Calculated properties

Task: estimate the PBE result for CMoNNb [C2] (-3% biaxial strain in the (001) plane).
Answer: density of states within about 0.2 eV of the Fermi energy 0.170 states/eV per atom

Q: What does PBE give for Bi₂In₂Ni₃ [C2/m] (+1.2% biaxial strain in the (010) plane)?
A: The density of states within about 0.2 eV of the Fermi energy is 0.486 states/eV per atom.

Task: estimate the r2SCAN result for CsCl-type nickel monoaluminide.
Answer: density of states within about 0.2 eV of the Fermi energy 0.401 states/eV per atom, avg. Fermi velocity v_F 7.551 10⁵ m/s and relative energy E_rel vs. the CuPt-type polymorph -275.1 meV/atom

Task: estimate the AM05 result for IrCoAl4 [Cmmm].
Answer: density of states within about 0.2 eV of the Fermi energy 0.429 states/eV per atom

Q: What does r2SCAN give for Ag₂PdSn [Pm] (-1% biaxial strain in the (100) plane)?
A: The density of states within about 0.2 eV of the Fermi energy is 0.339 states/eV per atom, the energy relative to the unstrained structure is 1.613 meV/atom and the mean in-plane normal stress in the tension-positive convention is -1.462 GPa.

Q: What does PBE give for Co₂Ni₃Ru₃ [P4̄m2]?
A: The density of states within about 0.2 eV of the Fermi energy is 1.479 states/eV per atom, the degree of spin polarisation around E_F is -20.90 % and the largest on-site spin moment is 1.249 μ_B.

Task: estimate the PBEsol result for BaCoPdAs2 [I-4m2] (remark: not the ground state).
Answer: density of states within about 0.2 eV of the Fermi energy 0.810 states/eV per atom and degree of spin polarisation around E_F -7.50 %

Task: estimate the optB86b-vdW result for CGaRu₃ [Pm3̄m].
Answer: density of states within about 0.2 eV of the Fermi energy 0.950 states/eV per atom, VRH shear modulus G 127.0 GPa, Young's modulus (Voigt–Reuss–Hill average) 328.2 GPa, elastic constant C11 519.1 GPa, elastic constant C12 135.3 GPa and elastic constant C44 95.79 GPa

Q: What does rev-vdW-DF2 give for Cd2SSe [R-3m] (remark: doubtful)?
A: The density of states within about 0.2 eV of the Fermi energy is 0.121 states/eV per atom.

Q: What does PBEsol give for C₂CoLu₂Rh [Pmmm]?
A: The density of states within about 0.2 eV of the Fermi energy is 0.528 states/eV per atom.

Task: estimate the PBE result for HfZr2NbN4 [Cmmm].
Answer: density of states within about 0.2 eV of the Fermi energy 0.367 states/eV per atom

Task: estimate the PBE result for tetragonal SRO [I4/mcm] (-0.8% biaxial strain in the (100) plane).
Answer: density of states within about 0.2 eV of the Fermi energy 0.458 states/eV per atom, degree of spin polarisation around E_F -31.11 %, largest on-site spin moment 0.979 μ_B, energy relative to the unstrained structure 1.465 meV/atom and mean in-plane normal stress in the tension-positive convention -2.294 GPa
Measurements on unstrained SrRuO3 (perovskite, Pnma) find an ordered moment of 1.4 μB (for Ru, neutron diffraction).